Simulation summary

monoclinic ZrO2, defect pair of Zr-site Ta and the O vacancy, charge 0, spin 1/2, on the O site with 4 Zr at a mean 2.21 Å, about C1 symmetry, nucleus: Ta with 6 O at 2.03 to 2.22 Å, part of the defect and with the most spin by r2SCAN on HSE06 geometries (remark: transition-metal guests' couplings missed their lab check; the orbital term is left out, and may be large; the isotropic part lacks core polarization; in a test radical the isotropic part was over 25% off the all-electron value) => tantalum-181 axial hyperfine constant (A∥ − a)/2 -42.6 MHz